Computed values

When the reaction Ru(chd)(CO)3 → Ru(chd)(CO)2* + CO (Ru(chd)(CO)3 = tricarbonyl(1,3-cyclohexadiene)ruthenium) on a-SiO$_2$ slab with 4.1 surface OH per nm² (1.45 nm² cell) is calculated with r²SCAN+rVV10 (remark: one patch of a glass that a learned potential made; the slab has a lower form), the Ru-O distance in the product between the atoms that were meant to bond is 2.40 Å.